DFT results

HSE06 gives hexagonal scandium nitride [P6_3mc] (lattice fixed to that of InN) a calculated band gap of 4.04 eV. Measurements on unstrained ScN (Fm-3m) find a band gap of 0.9 eV.